Computed values

At the r²SCAN+U level, neutral V_O in CoSO4·H2O [C2/c] (in the oxygen-rich limit) shows a formation energy E_f of 3.21 eV. According to r²SCAN+U, neutral v_O in BaO8V2Zn2 [P-3] (in the oxygen-rich limit) has a formation energy E_f of 4.55 eV. According to r2SCAN meta-GGA, neutral V_In in AgCdInS3 [Pna2_1] (in the indium-rich limit) has a formation energy E_f of 4.62 eV. According to r2SCAN meta-GGA, neutral V_C in AlC3Ta4 MAX phase (in the carbon-rich limit) has a formation energy E_f of 0.63 eV. According to r²SCAN+rVV10, a neutral Al vacancy in AgMg2AlTe4 [I-42m] (Al-rich) has a formation energy E_f of 3.76 eV. At the r2SCAN meta-GGA level, neutral V_O in monoclinic BiO3Sr (in the oxygen-rich limit) shows a formation energy E_f of 1.78 eV. At the r2SCAN meta-GGA level, neutral V_Ca in Ag3Ca2Zn [Cm] (in the calcium-rich limit) shows a formation energy E_f of 2.30 eV. According to r2SCAN meta-GGA, neutral V_N in Hf3N4Zr2 [C2/m] (in the nitrogen-rich limit) has a formation energy E_f of 3.72 eV. At the r2SCAN meta-GGA level, neutral V_N in Hf4N4Zr [I4/m] (in the nitrogen-rich limit) shows a formation energy E_f of 3.71 eV. According to r2SCAN meta-GGA, neutral V_S in S4Sc6Si [Cmcm] (in the sulfur-rich limit) has a formation energy E_f of 4.42 eV. According to r2SCAN meta-GGA, a neutral Zn vacancy in Mg3ZnSe4 [Pmn21] (Zn-rich) has a formation energy E_f of 4.37 eV. According to r²SCAN+U, neutral V_O in O15Pb5Ti3Zr2 [Pmm2] (in the oxygen-rich limit) has a formation energy E_f of 5.09 eV. According to r2SCAN meta-GGA, neutral V_S in Ca2S4Sn [Cmmm] (in the sulfur-rich limit) has a formation energy E_f of 2.07 eV. According to r²SCANh, neutral V_Se in Al2BiSe4 [P4/nnc] (in the selenium-rich limit) has a formation energy E_f of 3.39 eV. At the r²SCAN+rVV10 level, neutral V_Ag in AgAuTe4 [P2/c] (in the silver-rich limit) shows a formation energy E_f of 0.70 eV. At the r²SCAN+rVV10 level, neutral V_Se in MgSe3Zn2 [Cc] (in the selenium-rich limit) shows a formation energy E_f of 3.95 eV. According to r2SCAN meta-GGA, neutral V_S in AsIn3S3 [Cm] (in the sulfur-rich limit) has a formation energy E_f of 2.51 eV. At the r2SCAN meta-GGA level, neutral V_O in Ag2O4SiZn [Pc] (in the oxygen-rich limit) shows a formation energy E_f of 3.71 eV. At the r2SCAN meta-GGA level, a neutral Sc vacancy in Sc6TcPd5 [Cmmm] (Sc-rich) shows a formation energy E_f of 2.74 eV. According to r²SCAN+rVV10, a neutral Te vacancy in GeSiTe3 [P-31m] (Te-rich) has a formation energy E_f of 1.48 eV. According to r2SCAN meta-GGA, neutral V_N in AgHf4N3 [R-3m] (in the nitrogen-rich limit) has a formation energy E_f of 3.70 eV. According to r²SCAN+rVV10, a neutral Pb vacancy in Pb5Bi4 [C2/m] (Pb-rich) has a formation energy E_f of 0.48 eV. At the r2SCAN meta-GGA level, neutral V_O in Cu3O19Ta7 [P6_3/m] (in the oxygen-rich limit) shows a formation energy E_f of 4.60 eV. According to r2SCAN meta-GGA, neutral V_O in Ca2Ge7O16 [P-4b2] (in the oxygen-rich limit) has a formation energy E_f of 3.87 eV. At the r²SCAN+rVV10 level, neutral V_Ag in Ag2GeHgS3Te [Cm] (in the silver-rich limit) shows a formation energy E_f of 0.32 eV. At the r2SCAN meta-GGA level, neutral V_Sr in Ag6InSr2 [Cmcm] (in the strontium-rich limit) shows a formation energy E_f of 2.03 eV. According to DFT (PBEsol), neutral V_Y in InY3 [P6_3/mmc] (in the yttrium-rich limit) has a formation energy E_f of 0.97 eV. According to r2SCAN meta-GGA, neutral V_S in BiCuPtS2 [Cmc2_1] (in the sulfur-rich limit) has a formation energy E_f of 1.10 eV. At the r2SCAN meta-GGA level, neutral V_N in rock-salt MnN [Fm-3m] (in the nitrogen-rich limit) shows a formation energy E_f of 0.75 eV. At the r2SCAN meta-GGA level, neutral V_O in CuMg4O5 [I4/mmm] (in the oxygen-rich limit) shows a formation energy E_f of 2.49 eV. At the r2SCAN meta-GGA level, neutral V_Pt in MgAgAs-type GePtTi (in the platinum-rich limit) shows a formation energy E_f of 3.37 eV. At the r2SCAN meta-GGA level, a neutral La vacancy in La2Mg3Ag9 [C222] (La-rich) shows a formation energy E_f of 3.01 eV.